DFT results

ZnTlAlS3Te (P1) was studied in r2SCAN+rVV10, where its hole effective mass (harmonic mean over directions) equals 0.314 m_0.
Al4PAsSb2 (Amm2, #38) was studied in mBJ, where its hole effective mass (harmonic mean over directions) equals 0.280 m_0.
Pt2KCs3H4 (P-4m2, #115) was studied in DFT (r2SCAN), where its hole effective mass (harmonic mean over directions) equals 4.699 m_0.
Within MS2, LuKO2 (P63/mmc, #194) is found to have a hole effective mass (harmonic mean over directions) of 1.242 m_0.
ZrRuFeSi (F-43m) was studied in AM05 (remark: doubtful: the gap is so narrow that the bands may be inverted), where its hole effective mass (harmonic mean over directions) equals 0.204 m_0.
Zn4Cd2Se3Te3 (P3m1, #156) was studied in DFT (r2SCAN), where its hole effective mass (harmonic mean over directions) equals 0.309 m_0.
Within DFT (PBEsol), VKCl6 (F-43m, #216) (remark: doubtful) is found to have a hole effective mass (harmonic mean over directions) of 1.502 m_0.
Within DFT (r2SCAN), Ga4B2N4AsP (Cm) is found to have a hole effective mass (harmonic mean over directions) of 0.313 m_0, a max. Γ phonon freq. (computed cell) of 805.1 cm-1 and a mixing energy relative to Ga2BN2P and Ga2BN2As in the Imm2 structure of 1.627 meV/atom.
Within r2SCAN+rVV10, Pt4HfS10 (C2/m, #12) is found to have a hole effective mass (harmonic mean over directions) of 2.131 m_0.
BiInTe2 (R3m, #160) was studied in DFT (r2SCAN), where its hole effective mass (harmonic mean over directions) equals 0.249 m_0.
Nb2GaInMg4N8 (Pm, #6) was studied in DFT (PBEsol), where its hole effective mass (harmonic mean over directions) equals 1.791 m_0, its G_Hill equals 56.30 GPa, its Hill-averaged Young's modulus equals 148.5 GPa, its VRH Poisson's ratio equals 0.319 and its isotropic aggregate VP equals 6.789 km/s.
Within DFT-LDA, K2LiIrCl6 (I4/m) (remark: doubtful) is found to have a hole effective mass (harmonic mean over directions) of 3.362 m_0.
Within r2SCAN+rVV10, InGeTe3 (R-3) (remark: doubtful) is found to have a hole effective mass (harmonic mean over directions) of 0.541 m_0.
Within DFT (r2SCAN), LuCsSTe (R3m, #160) is found to have a hole effective mass (harmonic mean over directions) of 0.400 m_0.
Within DFT (PBEsol), TaBiBa4O8 (Cmmm, #65) (remark: doubtful) is found to have a hole effective mass (harmonic mean over directions) of 0.649 m_0.
CsRbKSb (F-43m) was studied in hybrid DFT (HSE06) (remark: doubtful), where its hole effective mass (harmonic mean over directions) equals 0.854 m_0.